First-principles data

Calculations on a tellurium-on-selenium substitution (3-fold site) in Se2Cl in C2/m, no. 12 (site fraction 1/24) with PET-MAD-S 1.6+D3(BJ) (machine-learned potential) yield a substitutional energy of -0.35 eV.
Calculations on Cr3Si-type PtTi3 with r2SCAN-L yield a D(E) averaged from about 0.4 eV below to about 0.4 eV above EF of 1.263 states/eV per atom.
Calculations on a NiInO3(11-20) slab in R3c, no. 161 (slab thickness = 7.8 Å) with HISS yield an ionization energy of 7.88 eV.
Calculations on ULi2N2 in P-3m1, no. 164 with SCAN+rVV10 yield a D(E) averaged from about 0.2 eV below to about 0.2 eV above EF of 0.841 states/eV per atom, a spin polarization ratio near the Fermi energy of 99.56 % and a maximum spin magnetic moment on a single atom of 1.958 μ_B.
With DFT-LDA, we obtain for a nitrogen-on-sulfur substitution (next to 1 Co and 3 Ni) in Ni4CoFeS8 in I-4m2, no. 119 (site fraction 1/16) (remark: doubtful: it includes the strain energy of another functional's geometry) a substitutional energy of 2.06 eV.
With SevenNet-l3i5 (machine-learned potential), we obtain for PbSn3Fe2 in Fmm2, no. 42 a V/N of 20.1 A^3/atom.
With vdW-DF, we obtain for a Ni2ScP2(100) slab in I4/mmm, no. 139 (slab thickness = 5.6 Å) (remark: doubtful: it includes the strain energy of another functional's geometry) a γ_surf of 1.50 J m⁻².
With GGA-PBEsol, we obtain for a neutral tin-on-selenium antisite defect (site 2 of 2) in a sheet of Sn3S2Se4 (27-atom supercell) (remark: doubtful) an E_vac − E_CBM of 4.83 eV.